At the RPBE level, Ni3Al in Pm-3m (L12 structure, in shear on (111) along [-1-12], other stresses relaxed) shows a shear stress (true) at 1.4% applied shear strain of 0.85 GPa, a shear stress (true) at 3.5% applied shear strain of 2.23 GPa, a shear stress (true) at 7% applied shear strain of 4.79 GPa, a shear stress (true) at 10.5% applied shear strain of 7.45 GPa and a shear stress (true) at 14% applied shear strain of 9.99 GPa. According to r²SCAN, Pd<sub>2</sub>Al<sub>3</sub> in #164 (D5_13, shear on the (0001) plane in the [-12-10] direction, remaining stresses relaxed to zero) (remark: the indices depend on the axes' setting, which may be turned 180° about c from the usual one) has a shear stress (true) at 18.4% applied shear strain of 10.2 GPa, a shear stress (true) at 18.8% applied shear strain of 10.1 GPa, a shear stress (true) at 19.2% applied shear strain of 9.76 GPa and a shear stress (true) at 21% applied shear strain of 3.22 GPa. At the GGA-PBEsol level, nickel disilicide (NiSi<sub>2</sub>) in #225 (fluorite structure, (001)[100] shear, other stress components relaxed) shows a shear stress (true) at 19.2% applied shear strain of 9.30 GPa, a shear stress (true) at 20.1% applied shear strain of 9.22 GPa, a shear stress (true) at 21% applied shear strain of 9.24 GPa, a shear stress (true) at 24.5% applied shear strain of 9.51 GPa, a shear stress (true) at 26.2% applied shear strain of 9.25 GPa and a shear stress (true) at 28% applied shear strain of 9.03 GPa. At the GGA-PBEsol level, titanium trialuminide (TiAl<sub>3</sub>) in #139 (D0₂₂-type, [010] shear on (001), only the resolved shear stress nonzero) shows a shear stress (true) at 21% applied shear strain of 15.5 GPa, a shear stress (true) at 22.8% applied shear strain of 15.8 GPa and a shear stress (true) at 23.6% applied shear strain of 15.5 GPa. At the GGA-PBEsol level, SnO2 in P42/mnm (rutile-type structure, in shear on (001) along [010], other stresses relaxed) shows a shear stress (true) at 1.4% applied shear strain of 1.25 GPa, a shear stress (true) at 3.5% applied shear strain of 3.12 GPa, a shear stress (true) at 7% applied shear strain of 6.14 GPa, a shear stress (true) at 10.5% applied shear strain of 8.98 GPa, a shear stress (true) at 14% applied shear strain of 11.6 GPa and a shear stress (true) at 17.5% applied shear strain of 13.9 GPa. According to RPBE, hafnium diboride (HfB<sub>2</sub>) in #191 (AlB<sub>2</sub>-type crystal, [2-1-10] shear loading on (0001), cell otherwise free to relax) has a shear stress (true) at 21% applied shear strain of 38.0 GPa, a shear stress (true) at 24.5% applied shear strain of 39.7 GPa, a shear stress (true) at 28% applied shear strain of 40.0 GPa, a shear stress (true) at 31.5% applied shear strain of 39.1 GPa and a shear stress (true) at 35% applied shear strain of 37.5 GPa. At the RPBE level, beryllium selenide (BeSe) in #216 (sheared along [11-2] on (111), cell otherwise free to relax) shows a shear stress (true) at 21% applied shear strain of 6.47 GPa, a shear stress (true) at 24.5% applied shear strain of 7.06 GPa, a shear stress (true) at 28% applied shear strain of 7.55 GPa, a shear stress (true) at 31.5% applied shear strain of 7.97 GPa, a shear stress (true) at 35% applied shear strain of 8.31 GPa and a shear stress (true) at 38.5% applied shear strain of 8.60 GPa. According to RPBE, ordered Si-for-P substitution (1 per 8 P sites) in indium phosphide (InP) in #216 (cell formula In<sub>8</sub>P<sub>7</sub>Si, SG F-43m, charge 0, shear plane (111), shear direction [11-2], other σ<sub>ij</sub> = 0) has a shear stress (true) at 1.4% applied shear strain of 0.22 GPa, a shear stress (true) at 3.5% applied shear strain of 0.58 GPa, a shear stress (true) at 7% applied shear strain of 1.16 GPa, a shear stress (true) at 10.5% applied shear strain of 1.72 GPa, a shear stress (true) at 14% applied shear strain of 2.24 GPa and a shear stress (true) at 17.5% applied shear strain of 2.69 GPa. According to r²SCAN, trimolybdenum silicide (Mo<sub>3</sub>Si) in #223 (Cr<sub>3</sub>Si-type crystal, [110] shear loading on (001), cell otherwise free to relax) has a shear stress (true) at 21% applied shear strain of 20.7 GPa, a shear stress (true) at 24.5% applied shear strain of 22.3 GPa, a shear stress (true) at 28% applied shear strain of 22.9 GPa, a shear stress (true) at 31.5% applied shear strain of 22.8 GPa and a shear stress (true) at 35% applied shear strain of 22.0 GPa. At the GGA-PBEsol level, an ordered alloy with P on 1 of 8 As sites in GaAs in F-43m (neutral Ga8As7P cell of symmetry F-43m, in shear on (111) along [11-2], other stresses relaxed) shows a shear stress (true) at 1.4% applied shear strain of 0.50 GPa, a shear stress (true) at 3.5% applied shear strain of 1.21 GPa, a shear stress (true) at 7% applied shear strain of 2.26 GPa, a shear stress (true) at 10.5% applied shear strain of 3.16 GPa, a shear stress (true) at 14% applied shear strain of 3.90 GPa and a shear stress (true) at 17.5% applied shear strain of 4.48 GPa. According to GGA-PBEsol, cobalt aluminide (CoAl) in #221 (sheared along [-1-11] on (112), cell otherwise free to relax) has a shear stress (true) at 21% applied shear strain of 10.7 GPa, a shear stress (true) at 24.5% applied shear strain of 11.2 GPa, a shear stress (true) at 28% applied shear strain of 11.8 GPa, a shear stress (true) at 31.5% applied shear strain of 12.4 GPa, a shear stress (true) at 35% applied shear strain of 12.5 GPa and a shear stress (true) at 38.5% applied shear strain of 12.5 GPa. According to GGA-PBEsol, VAl3 in I4/mmm (D022 structure, in shear on (001) along [110], other stresses relaxed) has a shear stress (true) at 1.4% applied shear strain of 1.50 GPa, a shear stress (true) at 3.5% applied shear strain of 3.72 GPa, a shear stress (true) at 7% applied shear strain of 7.29 GPa, a shear stress (true) at 10.5% applied shear strain of 10.6 GPa, a shear stress (true) at 14% applied shear strain of 13.5 GPa and a shear stress (true) at 17.5% applied shear strain of 15.7 GPa. At the RPBE level, indium antimonide (InSb) in #216 (sheared along [1-10] on (111), cell otherwise free to relax) shows a shear stress (true) at 35% applied shear strain of 2.70 GPa. At the r²SCAN level, iridium oxide (IrO<sub>2</sub>) in #136 (rutile structure, shear on the (110) plane in the [001] direction, remaining stresses relaxed to zero) shows a shear stress (true) at 1.4% applied shear strain of 1.64 GPa, a shear stress (true) at 3.5% applied shear strain of 4.09 GPa, a shear stress (true) at 7% applied shear strain of 8.14 GPa, a shear stress (true) at 10.5% applied shear strain of 12.1 GPa, a shear stress (true) at 14% applied shear strain of 15.9 GPa and a shear stress (true) at 17.5% applied shear strain of 19.4 GPa. According to GGA-PBEsol, niobium trialuminide (NbAl<sub>3</sub>) in #139 (D0₂₂-type, [010] shear on (001), only the resolved shear stress nonzero) (remark: past the first instability in r2SCAN) has a shear stress (true) at 24.5% applied shear strain of 18.7 GPa, a shear stress (true) at 28% applied shear strain of 19.4 GPa, a shear stress (true) at 31.5% applied shear strain of 19.5 GPa and a shear stress (true) at 35% applied shear strain of 19.1 GPa. According to GGA-PBEsol, vanadium aluminum carbide (V<sub>2</sub>AlC) in #194 (MAX phase, relaxed shear along [2-1-10] on (0001)) has a shear stress (true) at 15.8% applied shear strain of 14.9 GPa and a shear stress (true) at 17.5% applied shear strain of 12.9 GPa. According to r²SCAN, TiN in Fm-3m (in shear on (111) along [1-10], other stresses relaxed) has a shear stress (true) at 1.4% applied shear strain of 3.12 GPa, a shear stress (true) at 3.5% applied shear strain of 7.64 GPa, a shear stress (true) at 7% applied shear strain of 14.6 GPa, a shear stress (true) at 10.5% applied shear strain of 21.1 GPa, a shear stress (true) at 14% applied shear strain of 26.6 GPa and a shear stress (true) at 17.5% applied shear strain of 30.9 GPa. According to RPBE, AuSn in #194 (NiAs-type crystal, [-12-10] shear loading on (10-10), cell otherwise free to relax) has a shear stress (true) at 21% applied shear strain of 1.81 GPa. At the r²SCAN level, germanium telluride (GeTe) in #160 (polar rhombohedral phase, (11-20)[-1101] shear, remaining stresses relaxed) shows a shear stress (true) at 1.4% applied shear strain of 0.52 GPa, a shear stress (true) at 3.5% applied shear strain of 1.26 GPa and a shear stress (true) at 5.2% applied shear strain of 1.77 GPa. At the RPBE level, rhodium (Rh) in #225 (sheared along [110] on (001), cell otherwise free to relax) (remark: past the first instability in r2SCAN) shows a shear stress (true) at 14% applied shear strain of 19.1 GPa, a shear stress (true) at 17.5% applied shear strain of 20.7 GPa, a shear stress (true) at 18.6% applied shear strain of 20.8 GPa, a shear stress (true) at 21% applied shear strain of 20.3 GPa and a shear stress (true) at 24.5% applied shear strain of 18.3 GPa. At the GGA-PBEsol level, Co in P63/mmc (in shear on (10-10) along [0001], other stresses relaxed) shows a shear stress (true) at 1.4% applied shear strain of 1.58 GPa, a shear stress (true) at 3.5% applied shear strain of 3.89 GPa, a shear stress (true) at 7% applied shear strain of 7.21 GPa, a shear stress (true) at 8.8% applied shear strain of 8.31 GPa, a shear stress (true) at 9.7% applied shear strain of 8.46 GPa and a shear stress (true) at 10.5% applied shear strain of 8.36 GPa. At the GGA-PBEsol level, sodium chloride (NaCl) in #225 (sheared along [11-2] on (111), cell otherwise free to relax) shows a shear stress (true) at 21% applied shear strain of 3.37 GPa and a shear stress (true) at 24.5% applied shear strain of 3.77 GPa. At the r²SCAN level, HfC in Fm-3m (in shear on (001) along [110], other stresses relaxed) shows a shear stress (true) at 21% applied shear strain of 31.1 GPa, a shear stress (true) at 24.5% applied shear strain of 32.5 GPa, a shear stress (true) at 28% applied shear strain of 32.3 GPa and a shear stress (true) at 31.5% applied shear strain of 30.9 GPa. According to RPBE, molybdenum disilicide (MoSi<sub>2</sub>) in #180 (C40 structure, (0001)[01-10] shear, all other stress components relaxed) (remark: treated as a metal, though r2SCAN gives it a small gap) has a shear stress (true) at 21% applied shear strain of 23.5 GPa and a shear stress (true) at 24.5% applied shear strain of 22.8 GPa. According to GGA-PBEsol, pentatungsten trisilicide (W<sub>5</sub>Si<sub>3</sub>) in #140 (W<sub>5</sub>Si<sub>3</sub>-type crystal, [001] shear loading on (110), cell otherwise free to relax) has a shear stress (true) at 1.4% applied shear strain of 1.54 GPa, a shear stress (true) at 3.5% applied shear strain of 3.84 GPa, a shear stress (true) at 7% applied shear strain of 7.47 GPa, a shear stress (true) at 10.5% applied shear strain of 10.6 GPa, a shear stress (true) at 14% applied shear strain of 12.9 GPa and a shear stress (true) at 17.5% applied shear strain of 13.6 GPa. At the RPBE level, CoSi2 in Fm-3m (fluorite-type structure, in shear on (110) along [001], other stresses relaxed) (remark: past the first instability in r2SCAN) shows a shear stress (true) at 12.2% applied shear strain of 6.82 GPa, a shear stress (true) at 14% applied shear strain of 7.03 GPa, a shear stress (true) at 14.9% applied shear strain of 7.12 GPa, a shear stress (true) at 15.8% applied shear strain of 7.34 GPa, a shear stress (true) at 17.5% applied shear strain of 8.57 GPa and a shear stress (true) at 21% applied shear strain of 11.4 GPa. According to RPBE, niobium nitride (NbN) in #225 (sheared along [100] on (001), cell otherwise free to relax) (remark: in r2SCAN the structure is unstable, or nearly so, even before it's strained) has a shear stress (true) at 12.2% applied shear strain of 6.85 GPa and a shear stress (true) at 14% applied shear strain of 6.08 GPa. According to GGA-PBEsol, In2O3 in Ia-3 (bixbyite-type structure, in shear on (011) along [11-1], other stresses relaxed) has a shear stress (true) at 1.4% applied shear strain of 0.83 GPa, a shear stress (true) at 3.5% applied shear strain of 2.10 GPa, a shear stress (true) at 7% applied shear strain of 4.15 GPa, a shear stress (true) at 10.5% applied shear strain of 6.15 GPa, a shear stress (true) at 14% applied shear strain of 8.04 GPa and a shear stress (true) at 17.5% applied shear strain of 9.72 GPa. According to r²SCAN, tungsten carbide (WC) in #187 (WC-type, (0001)[1-100] shear under constant 2 GPa hydrostatic tension, other stress components relaxed, stress and strain relative to the hydrostatic state) has a shear stress (true) at 1.4% applied shear strain of 4.37 GPa, a shear stress (true) at 3.5% applied shear strain of 10.8 GPa, a shear stress (true) at 7% applied shear strain of 21.1 GPa, a shear stress (true) at 10.5% applied shear strain of 29.8 GPa, a shear stress (true) at 12.2% applied shear strain of 33.0 GPa and a shear stress (true) at 14% applied shear strain of 35.2 GPa. At the GGA-PBEsol level, ruthenium dioxide (RuO<sub>2</sub>) in #136 (rutile structure, shear on the (110) plane in the [001] direction, remaining stresses relaxed to zero) shows a shear stress (true) at 1.4% applied shear strain of 1.62 GPa, a shear stress (true) at 3.5% applied shear strain of 4.05 GPa, a shear stress (true) at 7% applied shear strain of 8.08 GPa, a shear stress (true) at 10.5% applied shear strain of 12.1 GPa, a shear stress (true) at 14% applied shear strain of 16.0 GPa and a shear stress (true) at 17.5% applied shear strain of 19.8 GPa. According to r²SCAN, CeO2 in Fm-3m (fluorite-type structure, in shear on (001) along [100], other stresses relaxed) has a shear stress (true) at 1.4% applied shear strain of 0.77 GPa, a shear stress (true) at 3.5% applied shear strain of 1.92 GPa, a shear stress (true) at 7% applied shear strain of 3.84 GPa, a shear stress (true) at 10.5% applied shear strain of 5.76 GPa, a shear stress (true) at 14% applied shear strain of 7.67 GPa and a shear stress (true) at 17.5% applied shear strain of 9.51 GPa. According to RPBE, Al3Sc in Pm-3m (L12 structure, in shear on (001) along [100], other stresses relaxed) has a shear stress (true) at 21% applied shear strain of 8.28 GPa.